Simulation summary

crystal  space group  case  method  calculated max. energy gap near EF [eV]  calculated ε(lowest unoccupied) − ε(highest occupied) [eV]
Pb2GeBr6  P-31m, No. 162  neutral Ar_i, supercell of 27 atoms  HSE  2.971  2.971